We ran DFT (r2SCAN) on the (110) facet of tetragonal Hf3Zn2 [P4/mmm] (6.8 Å thick film) and found that its electronic DOS in a window of about ±0.2 eV centered on the Fermi energy is 0.868 states/eV per atom.
When the (100) facet of tetragonal U2Co2Sn [P4/mbm] (7.2 Å thick film) is calculated with optPBE-vdW, the electronic DOS in a window of about ±0.2 eV centered on the Fermi energy is 1.866 states/eV per atom, the spin polarization near the Fermi level is 51.37 % and the maximum local spin moment is 2.431 Bohr magnetons.
When the (110) facet of orthorhombic HfTi2AlN [Cmcm] (8.9 Å thick film) is calculated with SG4, the electronic DOS in a window of about ±0.2 eV centered on the Fermi energy is 0.948 states/eV per atom.
We ran DFT (PBEsol) on the (110) facet of cubic WCr [Pm-3m] (10.6 Å thick film) and found that its electronic DOS in a window of about ±0.2 eV centered on the Fermi energy is 0.906 states/eV per atom.
We ran hybrid DFT (HSE06) on the (11-20) facet of rhombohedral Ba2CaAu [R3m] (8.9 Å thick film) and found that its electronic DOS in a window of about ±0.2 eV centered on the Fermi energy is 0.977 states/eV per atom.
We ran DFT (PBEsol) on the (11-20) surface of Co5Pd3 [R3m] (5.2 Å film) and found that its electronic DOS in a window of about ±0.2 eV centered on the Fermi energy is 1.067 states/eV per atom, its spin polarization near the Fermi level is -71.21 % and its maximum local spin moment is 2.097 Bohr magnetons.
We ran DFT (r2SCAN) on a (001) thin film of Pt6Ni2Al (thickness: approx. 8 Å, indexing: ordered cell, substitution: Rh for outermost Pt) and found that its electronic DOS in a window of about ±0.2 eV centered on the Fermi energy is 1.484 states/eV per atom.
We ran r²SCAN+SOC on cubic TaTcIrAl [F-43m] and found that its electronic DOS in a window of about ±0.2 eV centered on the Fermi energy is 0.028 states/eV per atom.
When the (010) facet of orthorhombic Ti3Ir2NiInAl2 [Amm2] (12.5 Å thick film) is calculated with DFT (PBEsol), the electronic DOS in a window of about ±0.2 eV centered on the Fermi energy is 0.815 states/eV per atom.
When the (100) facet of tetragonal Pd3Au [I4/mmm] (5.9 Å thick film) is calculated with v2-sregTM, the electronic DOS in a window of about ±0.2 eV centered on the Fermi energy is 1.750 states/eV per atom.
We ran DFT (PBEsol) on a (10-10) thin film of SrPtZn (around 12 Å in thickness, indices relative to the ordered structure's axes) and found that its electronic DOS in a window of about ±0.2 eV centered on the Fermi energy is 0.302 states/eV per atom.
When the (10-10) surface of La3CrAl3Ge2 [P-62m] (6.2 Å film) is calculated with DFT (PBEsol), the electronic DOS in a window of about ±0.2 eV centered on the Fermi energy is 0.692 states/eV per atom, the spin polarization near the Fermi level is -8.27 % and the maximum local spin moment is 2.917 Bohr magnetons.
We ran hybrid DFT (HSE06) on the (100) facet of tetragonal V4Rh5 [I4/mmm] (8.0 Å thick film) and found that its electronic DOS in a window of about ±0.2 eV centered on the Fermi energy is 0.903 states/eV per atom.
We ran optB88-vdW on the (101) facet of tetragonal Ta2Ru3Al [P4/mmm] (11.8 Å thick film) and found that its electronic DOS in a window of about ±0.2 eV centered on the Fermi energy is 0.601 states/eV per atom.
We ran DFT (r2SCAN) on the (110) facet of rock-salt InAs [Fm-3m] (4.0 Å thick film) and found that its electronic DOS in a window of about ±0.2 eV centered on the Fermi energy is 0.309 states/eV per atom.
We ran r²SCAN+rVV10 on the (010) facet of orthorhombic HfCrSi [Pnma] (3.4 Å thick film) and found that its electronic DOS in a window of about ±0.2 eV centered on the Fermi energy is 0.484 states/eV per atom.
We ran HISS on tetragonal Co2NiGa3 [P4/mmm] and found that its electronic DOS in a window of about ±0.2 eV centered on the Fermi energy is 0.158 states/eV per atom.
When a (010) thin film of Pd8AgZn2 (thickness: approx. 10 Å, indexing: ordered cell, substitution: Ni for outermost Pd) is calculated with hybrid DFT (HSE06), the electronic DOS in a window of about ±0.2 eV centered on the Fermi energy is 0.305 states/eV per atom, the spin polarization near the Fermi level is -7.78 % and the maximum local spin moment is 0.988 Bohr magnetons.
We ran DFT (LDA) on the (100) facet of orthorhombic Ca3Zn [Pnma] (3.9 Å thick film) and found that its electronic DOS in a window of about ±0.2 eV centered on the Fermi energy is 0.733 states/eV per atom.
When the (0001) facet of hexagonal VNi3 [P63/mmc] (8.2 Å thick film) is calculated with HISS, the electronic DOS in a window of about ±0.2 eV centered on the Fermi energy is 0.283 states/eV per atom.
When the (110) surface of WMo9 [P4/mmm] (8.9 Å film) is calculated with r²SCAN+SOC (remark: doubtful), the electronic DOS in a window of about ±0.2 eV centered on the Fermi energy is 0.854 states/eV per atom.
When the (10-10) facet of rhombohedral Mg4Rh2PtAu [R-3m] (6.4 Å thick film) is calculated with BEEF-vdW, the electronic DOS in a window of about ±0.2 eV centered on the Fermi energy is 0.402 states/eV per atom.
When the (001) facet of tetragonal LaRhBN [P4/nmm] (7.5 Å thick film) is calculated with DFT (PBEsol), the electronic DOS in a window of about ±0.2 eV centered on the Fermi energy is 0.332 states/eV per atom.
When the (100) facet of tetragonal CaY2O2 [I4/mmm] (9.7 Å thick film) is calculated with DFT (r2SCAN) (remark: doubtful), the electronic DOS in a window of about ±0.2 eV centered on the Fermi energy is 0.591 states/eV per atom.